Ba₂LaTaO₆ [#12] ((001) biaxial strain, ε = +2%) was studied in DFT-PBEsol, where its mean atomic volume equals 16 Å³/atom.
KEuNi₂As₂ [#164] was studied in PET-OMat-S (machine-learned potential), where its elastic stiffness constant C44 equals 17.90 GPa.
Within MACE-MPA-0 (machine-learned potential), ordered Hf₀.₂₅Zr₀.₂₅Ti₀.₅O₂ [#119] is found to have a ΔH_f of -3.3 eV per atom.
A sheet of ordered Sn₀.₅Ge₀.₅Sb₂Se₄ was studied in DFT-PBEsol, where its calculated bandgap equals 0.0 eV.